| Crystal | Space group | Functional | Im(ñ) of the film at 365 nm | Refractive index n of the film at 365 nm |
|---|---|---|---|---|
| Au1 Hf2 Pd2 | Cmcm, orthorhombic | r2SCAN, with independent particles | 1.86 | 3.23 |
| P1 Pr1 Rh2 | Cmcm, orthorhombic | r2SCAN, with independent particles | 2.53 | 2.43 |
| ordered Hf<sub>0.25</sub>Zr<sub>0.75</sub>N | R-3m, rhombohedral | r2SCAN, with independent particles | 0.64 | 0.86 |
| Al1 Fe2 Ho1 | P6<sub>3</sub>/mmc, hexagonal | r2SCAN, with independent particles | 2.45 | 1.94 |
| Cu2HgGeSe3S | Cm | r2SCAN, with independent particles | 1.12 | 3.07 |
| HgIn4Te3 | I4/mcm | r2SCAN+rVV10, with independent particles | 3.58 | 1.92 |
| C2 Pt1 Ti3 | P6<sub>3</sub>/mmc, hexagonal | r2SCAN, with independent particles | 2.55 | 2.82 |
| La4Co3O9 | Pnma | r2SCAN+U with the gap of HSE06, with independent particles | 0.00 | 2.33 |
| Ag2 Hg1 S3 Se1 Sn1 | Cm, monoclinic | r2SCAN with the gap of HSE06, with independent particles | 0.74 | 2.65 |
| O29 V12 | C2/m, monoclinic | r2SCAN, with independent particles | 0.71 | 2.78 |
| Au10 Ba1 Pb1 | I4<sub>1</sub>/amd, tetragonal | r2SCAN, with independent particles | 2.34 | 1.76 |
| B3 Pd16 | C2/c, monoclinic | r2SCAN, with independent particles | 2.42 | 1.77 |
| Al2 In1 N3 | Cmc2<sub>1</sub>, orthorhombic | r2SCAN with the gap of HSE06, with independent particles | 0.00 | 2.40 |
| B1 S3 Y4 | Cmmm, orthorhombic | r2SCAN, with independent particles | 0.98 | 2.17 |
| Cu2 Se2 Si1 Te1 | Imm2, orthorhombic | r2SCAN with the gap of HSE06, with independent particles | 1.11 | 3.55 |
| Bi3 Nb3 O14 Sr2 | P-1, triclinic | r2SCAN with the gap of HSE06, with independent particles | 0.00 | 2.32 |
| Ni5 O6 | C2/m, monoclinic | r2SCAN with the gap of HSE06, with independent particles | 1.06 | 3.25 |
| In1 Sr3 | P6<sub>3</sub>/m, hexagonal | r2SCAN, with independent particles | 1.82 | 1.15 |
| MnIrO4 | Cmmm | r2SCAN+rVV10, with independent particles | 1.49 | 1.79 |
| bridgmanite (magnesium metasilicate) | - | r2SCAN with the gap of HSE06, with independent particles | 0.00 | 1.77 |
| CaCuIn5 | P4/mmm | r2SCAN, with independent particles | 3.18 | 1.04 |
| ordered Hf<sub>0.25</sub>Zr<sub>0.75</sub> | P-6m2, hexagonal | r2SCAN, with independent particles | 3.19 | 1.96 |
| NiRhB | Pnma | r2SCAN, with independent particles | 2.38 | 2.72 |
| PtInGe | F-43m | r2SCAN, with independent particles | 3.15 | 2.05 |